{"formula": "beta-Si3N4", "sg": "P63/m", "case": "Si on N's site, on the N site with 3 Si neighbours at a mean 1.73 Å, net spin 1 μB at charge +2 and 0 μB at charge +1", "xc": "DFT-r2SCAN", "remark": "one charge would lose its carrier to a band; from an extrapolated curve; such barriers missed their lab check, and real ones can be far lower", "Marcus barrier height for hole trapping at the defect with charge +1 [eV]": 0.31}